1. SnZnAg$_{2}$Te$_{3}$S [No. 8], (010) surface plane, Ag termination above Te and, on the other side, ZnSnTeS termination above Ag: r2SCAN+rVV10 mean surface energy 0.45 J/m², mean tensile surface stress averaged over directions 0.9 N/m